Computed values

Task: estimate the GGA-PBEsol result for a large monolayer island on the (111) surface of Pt [Fm-3m] (unreconstructed, Wulff shape at 0 K from the A step (close-packed, with a square microfacet), the B step (close-packed, with a triangular microfacet) and the open step along [11-2]) (remark: the same calculation in r2SCAN+rVV10 missed its lab check).
Answer: island aspect ratio (maximum width/minimum width) 1.15, proportion of the island's total edge length formed by A-type steps 29 %, relative contribution of B-type edges to the island circumference 71 % and total length of open steps running along [11-2], normalised to the island perimeter 0.0 %